First-principles data

monoclinic CrXeF6 (space group P21/c) | r2SCAN+U+rVV10 | size of the spin moment per chromium atom with spin-orbit interaction included 1.56 μ_B